Calculated properties

- Ti<sub>2</sub>RuZn (P4/mmm), +2% uniaxial strain parallel to [001]: MS1 theoretical bandgap 0.00 eV